DFT results

- WMoPt3Al7 (space group P312), -4.5% biaxial strain in the (11-20) plane: vdW-DF electronic DOS in a window of about ±0.4 eV centered on the Fermi energy 0.420 states/eV per atom
- SnS2, 2D sheet, ε_biax = +1.5% in plane: PBE0@PBE computed band gap Eg 3.19 eV
- ordered Mg0.25Cd0.5Zn0.25S (space group #156), ordered P3m1 structure with 20% unlike-atom pairs: HSE06@PBE computed band gap Eg 2.45 eV
- Ta3C2Si (space group #194), under biaxial strain of -0.5% in the (0001) plane: r²SCAN+SOC electronic DOS in a window of about ±0.4 eV centered on the Fermi energy 0.428 states/eV per atom
- FeCoMn2 (space group #216), under biaxial strain of +2% in the (111) plane: MACE-MPA-0 (machine-learned potential) volume 11.6 Å^3/atom
- MgZn2O3 (space group #156): DFT-LDA (remark: doubtful: it includes the strain energy of another functional's geometry) E_form -2.10 eV per atom
- inverse perovskite Ti3AlN, at p = 1.5 GPa: DFT-LDA volume 13.2 Å^3/atom
- WVS2Se2 (space group #187): PBE+D3(BJ) volume 18.1 Å^3/atom
- tetragonal HfO2: r²SCAN (remark: doubtful: it includes the strain energy of another functional's geometry) E_form -3.87 eV per atom; vs measured: HfO2 (monoclinic, P21/c): formation enthalpy -1144.7 kJ/mol (298 K)
- ordered Sr0.5Ca0.5Al2Si2 (space group #10), under biaxial strain of -3% in the (001) plane: GGA-PBEsol computed band gap Eg 0.00 eV
- As2Te3, 2D sheet, uniaxial Δa/a0 = -1.5%, with a the shortest lattice vector: GGA-PBEsol in-plane transverse strain 0.846 %
- GaAlO3 (space group #8), under biaxial strain of +1.5% in the (100) plane: GGA-PBEsol volume 10.1 Å^3/atom
- CoPt2Ni (space group #47): SevenNet-l3i5 (machine-learned potential) (remark: without LO-TO splitting) top zone-centre optical mode 251 cm-1
- YNb (space group #8): GGA-PBE volume 24.5 Å^3/atom
- ordered Ge0.5Si0.5C (space group #156), under biaxial strain of +3.6% in the (11-20) plane: HSE computed band gap Eg 2.74 eV
- Ba2CaHf3O9 (space group #38), ε_[100] = -2.4%, uniaxial: GGA-PBE hole effective mass mh* harmonically averaged over directions 1.323 m₀, uniaxial stress (tension positive) -7.313 GPa
- ordered CoGe0.25Si0.75 (space group #146): GGA-PBE E_form -0.49 eV per atom
- MoSeTe (space group Imm2), Imm2 order with 65% unlike pairs: rev-vdW-DF2 conduction-band effective mass 0.56 m₀
- ordered GaP0.5Sb0.5 (space group #115), using the Ga2AsSb cell parameters: HSE computed band gap Eg 0.65 eV
- CuGaSiO4 (space group #9), under biaxial strain of -1.5% in the (001) plane: GGA-PBE (remark: without LO-TO splitting) top zone-centre optical mode 957 cm-1
- Al3P2As (space group #44): r²SCAN volume 21.3 Å^3/atom
- Mo2C (space group #60), at p = 7.5 GPa: DFT-LDA electronic DOS in a window of about ±0.4 eV centered on the Fermi energy 0.538 states/eV per atom
- cubic SrTiO3 (space group Pm-3m), -1.2% biaxial strain in the (110) plane: HSEsol computed band gap Eg 3.12 eV; vs measured: unstrained SrTiO3 (cubic perovskite, Pm-3m): band gap 3.2 eV
- zinc-blende AlAs (space group F-43m), -3% biaxial strain in the (001) plane, other dimensions held: r²SCAN lowest zone-centre optic mode frequency (negative when imaginary) 382.3 cm-1
- NbW5IrPt (space group #25): PET-OMat-S (machine-learned potential) volume 16.2 Å^3/atom
- Cs2Se (space group #62), P21/c starting geometry: SevenNet-0 (machine-learned potential) energy relative to the Fdd2 phase -61.58 meV atom⁻¹
- Cd3Mg2S5 (space group R3m): GGA-PBE volume 24.9 Å^3/atom
- YScGa4N6 (space group Cm), -1.2% biaxial strain in the (001) plane: GLLB-SC hole effective mass mh* harmonically averaged over directions 1.443 m₀
- Si, 2D sheet: revPBE+D3(BJ) vacuum work function 4.52 eV
- BiVN2F2 (space group #65): GGA-PBE computed band gap Eg 0.00 eV
- ordered Ge0.875Si0.125 (space group #12): DFT-LDA volume 21.5 Å^3/atom
- In3Ag5O4 (space group #6): TPSS electronic DOS in a window of about ±0.4 eV centered on the Fermi energy 0.163 states/eV per atom